First-principles data

Within HSE06, Ag2ZnSiSe4 [Pc] is found to have a calculated smallest direct gap of 2.08 eV and a calculated band gap with SOC of 2.00 eV. Within HSE06, tetragonal ordered Mg0.5Cd0.25Zn0.25Se [No. 121] is found to have a calculated smallest direct gap of 2.68 eV.